r2SCAN+rVV10 gives AgGaSnSe4 in I-4 an average electron effective mass of 0.18 m_e.